crystal & system & method & remark & result \\
\hline
a free-standing (101) film of 6 cation layers cut from polar orthorhombic (Pca21) ZrO2 & polar axis c, with 3 H2O taken up on each face and 1 × (H⁺ taken off on the positive face and H⁺ added on the negative face) per 37 Å² cell & r2SCAN on r2SCAN+rVV10 geometries & not checked against measurements; the bare film is only metastable & H$_2$O adsorption energy per cell relative to the bare film (negative = favorable) -9.109 eV \\
a free-standing (001) film of 6 cation layers cut from antipolar orthorhombic (Pbca) HfO2 & indexed on a 10.0 × 5.2 × 5.0 Å cell, with 2 × (O replaced by 2 F) on each face per 52 Å² cell & LDA on r2SCAN+rVV10 geometries & not checked against measurements; the bare film is only metastable & energy of the exchange reaction between the bare film and HF, evolving H$_2$O, per O replaced by 2 F (negative if exothermic) -2.571 eV \\